DFT results

[RPA@r2SCAN] rhombohedral SrTaN2 [R-3m, #166]: E_form = -1.10 eV per atom
[DFT (r2SCAN)] orthorhombic B4NP2As [Pmm2, #25]: E_form = -0.19 eV per atom
[r2SCAN+SOC] orthorhombic HfZr2CN2 [Immm, #71]: E_form = -1.71 eV per atom
[BEEF-vdW] tetragonal Ca2SrTi2O7 [I4/mmm, #139]: E_form = -3.18 eV per atom